When rhombohedral Al2CO (R3m) is calculated with PBEsol, the calculated energy gap is 0.00 eV.
We ran PBE+D3(BJ) on an ultrathin sheet of Cd2PCl (two layers, turned 180°, Cd over Cl) and found that its calculated energy gap is 0.00 eV.
When Ta2Nb2CN2 (I-4m2) (1 + 1 superlattice) is calculated with PBE (remark: doubtful: it includes the strain energy of another functional's geometry), the formation energy is -0.84 eV/atom.
We ran PBE on monoclinic Hf5Nb (Cm) and found that its N(E) within ~0.4 eV of E_F is 1.131 states/eV per atom.